Calculated properties

When the reaction Ge-H* + AlMe2(OiPr) → Ge-Me* + AlHMe(OiPr) (ligand's swap with surface hydrogen) on dimerized Ge(100)-(2×1), θ(H) = 1 ML, one H on every dimer atom (surface supercell of 1.28 nm²) is calculated with r2SCAN+rVV10, the ΔZPE‡ (transition state minus adsorbed state) is 0.01 eV, the zero-point vibrational energy (ZPVE) correction to the TS energy, relative to the separated reactants is 0.03 eV, the ZPE contribution to the adsorption energy of the precursor state before reaction is 0.01 eV and the change in zero-point energy from the separated reactants to the separated products is 0.01 eV.
We ran r2SCAN+rVV10 on the reaction O-H* + Si2Cl6 → O-SiCl3* + SiHCl3 (first ligand exchange; SiCl3 = trichlorosilyl) on amorphous SiO2 with 4.1 OH per nm² (1.45 nm² cell) (remark: one patch of a glass that a learned potential made) and found that its zero-point correction to the barrier height measured from the adsorbed reactants is -0.07 eV, its ZPE contribution to the barrier height measured from the separated reactants is -0.06 eV, its zero-point vibrational energy (ZPVE) correction to the adsorption energy prior to reaction is 0.01 eV and its ZPE(separated products) − ZPE(separated reactants) is -0.03 eV.
We ran r2SCAN+rVV10 on the etch step (*N)2SiF2 + HF(g) + H2O(g) → (*N)SiF3 + *NH + H2O(g) (HF breaking the Si-N back bond, with H2O as the proton's relay; once the site has reacted with 1 HF) on amorphous Si3N4 with 4.3 NH2 and 4.3 NH per nm² (at the Si that starts bonded to F at 1.59, F at 1.60, N at 1.71 and N at 1.73 Å, whose 1.71 Å bond breaks, 1.16 nm² cell) (remark: a proton is already shared or passed in the adsorbed state; one patch of a glass that a learned potential made; one site of one small amorphous model; the surface is metastable, as it has a lower form) and found that its ΔZPE‡ (relative to the adsorbed state) is -0.16 eV and its zero-point correction ΔE_ZPE to the adsorption energy of the co-adsorbed reactant pair is 0.22 eV.
When the reaction SiHCl* → SiCl* + H* (decomposition of an adsorbed fragment; the group's H moves to a surface Si atom that is two bonds from its site) bridging the two atoms of one dimer (Si and Si) on otherwise clean pseudomorphic Si₀.₅Ge₀.₅(001)-2×1 on Si (−2.0% in-plane strain) (surface supercell of 2.36 nm²) is calculated with r2SCAN+rVV10 (remark: one random arrangement of the alloy), the change in activation barrier due to zero-point energy is -0.10 eV and the zero-point vibrational energy (ZPVE) correction to the reaction energy is -0.01 eV.
We ran r2SCAN+rVV10 on the etch step (*Si)2(*SiH)Si• + HCl(g) → (*Si)2(*SiH)SiCl + H(g) (the dangling bond taking Cl from HCl) on (2×1) Si(100) with one hydrogen atom chemisorbed on each atom of the surface dimers (in-plane cell area of 1.18 nm²) and found that its ΔZPE‡ (relative to the adsorbed state) is -0.13 eV, its zero-point vibrational energy (ZPVE) contribution to the transition state energy relative to isolated reactants is -0.12 eV, its zero-point contribution to the adsorption energy of the reactant is 0.01 eV and its ZPE(separated products) − ZPE(separated reactants) is -0.14 eV.
We ran r2SCAN+rVV10 on the reaction O-H* + (O)2SiHCl* → (O)3SiH* + HCl (later ligand exchange; following O-H* + SiHCl3 → O-SiHCl2* + HCl and then O-H* + O-SiHCl2* → (O)2SiHCl* + HCl; the grafted Si is bonded to two O of the surface) on hydroxylated α-Al₂O₃(0001) surface (15.3 bridging OH nm⁻²) (surface supercell of 1.37 nm²) (remark: the saddle covers only part of the step) and found that its change in activation barrier due to zero-point energy is -0.03 eV.